Relaxed structures from a DFT study of the reaction Cu(Me-amd)* → Cu* + Me-amd* on Al-terminated θ-CuAl2(001) precovered with 6.8 CH3 per nm²

They can include metastable forms and reference structures, such as a clean host or a free molecule. Learned potentials proposed many of the starting structures, and made any amorphous part.

A slab (Al64C10Cu24H30), relaxed in rev-vdW-DF2 with the first 48 atoms held:
128
Lattice="12.0884 0 0 0 12.0884 0 0 0 25" pbc="T T F"
Al 3.979 0.957 6
Al 10.023 0.957 6
Al 0.957 2.065 6
Al 7.001 2.065 6
Al 5.088 3.979 6
Al 11.132 3.979 6
Al 2.065 5.088 6
Al 8.11 5.088 6
Al 3.979 7.001 6
Al 10.023 7.001 6
Al 0.957 8.11 6
Al 7.001 8.11 6
Al 5.088 10.023 6
Al 11.132 10.023 6
Al 2.065 11.132 6
Al 8.11 11.132 6
Cu 0 0 7.218
Cu 6.044 0 7.218
Cu 3.022 3.022 7.218
Cu 9.066 3.022 7.218
Cu 0 6.044 7.218
Cu 6.044 6.044 7.218
Cu 3.022 9.066 7.218
Cu 9.066 9.066 7.218
Al 2.065 0.957 8.435
Al 8.11 0.957 8.435
Al 5.088 2.065 8.435
Al 11.132 2.065 8.435
Al 0.957 3.979 8.435
Al 7.001 3.979 8.435
Al 3.979 5.088 8.435
Al 10.023 5.088 8.435
Al 2.065 7.001 8.435
Al 8.11 7.001 8.435
Al 5.088 8.11 8.435
Al 11.132 8.11 8.435
Al 0.957 10.023 8.435
Al 7.001 10.023 8.435
Al 3.979 11.132 8.435
Al 10.023 11.132 8.435
Cu 0 0 9.653
Cu 6.044 0 9.653
Cu 3.022 3.022 9.653
Cu 9.066 3.022 9.653
Cu 0 6.044 9.653
Cu 6.044 6.044 9.653
Cu 3.022 9.066 9.653
Cu 9.066 9.066 9.653
Al 6.987 2.101 10.745
Al 8.155 11.185 10.741
Al 3.929 0.914 10.842
Al 0.953 2.059 10.772
Al 5.055 3.985 10.82
Al 11.105 3.998 10.816
Al 10.003 6.962 10.77
Al 6.957 8.098 10.787
Al 5.071 10.019 10.798
Al 10.084 1.017 10.911
Al 8.096 5.028 10.854
Al 2.11 5.139 10.872
Al 0.983 8.118 10.909
Al 11.195 9.98 10.862
Al 2.065 11.114 10.856
Al 4.024 7.015 10.998
Cu 3.023 2.982 12.106
Cu 12.04 6.061 12.127
Cu 9.108 9.007 12.06
Cu 6.008 12.04 12.074
Cu 9.119 3.055 12.186
Cu 6.044 5.945 12.169
Cu 3.11 9.066 12.199
Cu 0.018 12.078 12.165
Al 0.738 3.806 12.908
Al 7.008 9.87 12.937
Al 5.329 2.128 12.952
Al 8.23 6.774 12.951
Al 9.854 11.162 12.996
Al 8.043 0.969 13.073
Al 2.007 7.03 13.2
Al 1.242 10.252 13.335
Al 1.672 1.354 13.488
Al 4.369 4.61 13.505
Al 10.699 7.708 13.483
Al 5.179 7.878 13.54
Al 4.504 10.668 13.534
Al 10.905 1.835 13.597
Al 7.251 4.056 13.587
Al 10.241 4.883 13.606
C 1.834 6.743 15.155
C 1.079 10.142 15.307
C 2.04 1.418 15.447
H 1.839 5.682 15.424
H 0.841 7.131 15.421
C 10.471 8.291 15.386
C 10.612 1.375 15.53
C 3.99 4.376 15.453
C 5.42 7.622 15.514
H 10.535 9.385 15.477
C 4.574 11.037 15.488
H 3.104 1.605 15.641
H 2.947 4.06 15.579
C 7.482 4.258 15.567
C 10.719 4.77 15.556
H 10.762 0.298 15.703
H 11.808 4.715 15.704
H 5.881 6.646 15.725
H 9.443 7.999 15.658
H 0.89 9.133 15.683
H 2.042 10.472 15.726
H 0.292 10.811 15.685
H 5.621 11.281 15.735
H 1.48 2.277 15.848
H 4.62 3.555 15.827
H 2.587 7.264 15.758
H 3.946 11.872 15.816
H 9.589 1.62 15.858
H 8.068 5.136 15.871
H 6.117 8.405 15.856
H 1.723 0.525 15.999
H 7.989 3.364 15.965
H 10.263 3.906 16.052
H 6.501 4.327 16.053
H 4.168 5.264 16.071
H 10.359 5.674 16.068
H 4.507 7.709 16.119
H 11.154 7.845 16.122
H 4.288 10.144 16.062
H 11.317 1.919 16.175
